Computed values

PtSi$_{64}$ (R-3m)
functional: an optimally tuned hybrid (PBE-based)
optimally tuned α$_{SR}$: 21.9 %
mean-square spread of the Wannier orbital chosen for optimal tuning: 1.89 Å²

CsAg$_{3}$Se$_{2}$ (C2/m)
functional: an optimally tuned hybrid (PBE-based)
optimally tuned α$_{SR}$: 27.0 %
mean-square spread of the Wannier orbital chosen for optimal tuning: 2.97 Å²

Zn$_{2}$SiSe$_{4}$ (I-42m)
functional: an optimally tuned hybrid (PBE-based)
optimally tuned α$_{SR}$: 34.0 %
mean-square spread of the Wannier orbital chosen for optimal tuning: 2.43 Å²

MgZn$_{2}$Se$_{3}$ (Cc)
functional: an optimally tuned hybrid (PBE-based)
optimally tuned α$_{SR}$: 41.1 %
mean-square spread of the Wannier orbital chosen for optimal tuning: 2.28 Å²

Bi2WO6 (Aea2)
functional: an optimally tuned hybrid (PBE-based)
optimally tuned α$_{SR}$: 18.6 %
mean-square spread of the Wannier orbital chosen for optimal tuning: 1.87 Å²

LiAg$_{3}$O$_{2}$ (Ibam)
functional: an optimally tuned hybrid (PBE-based)
optimally tuned α$_{SR}$: 15.9 %
mean-square spread of the Wannier orbital chosen for optimal tuning: 1.29 Å²

BiScTe3 (R3m)
functional: an optimally tuned hybrid (PBE-based)
optimally tuned α$_{SR}$: 30.6 %
mean-square spread of the Wannier orbital chosen for optimal tuning: 3.81 Å²

BaS2 (I4/mcm)
functional: an optimally tuned hybrid (PBE-based)
optimally tuned α$_{SR}$: 31.6 %
mean-square spread of the Wannier orbital chosen for optimal tuning: 2.38 Å²